Simulation summary

GGA-PBEsol run on carbon (C) (Fd3̄m), (001) biaxial strain, ε_∥ = +1.6%, ε_⊥ = 0 finished: mean in-plane stress, positive in tension = 18.15 GPa
RPBE run on rhombohedral KNbO3 (R3m), -0.75% biaxial strain in the (0001) plane finished: mean in-plane stress, positive in tension = -1.573 GPa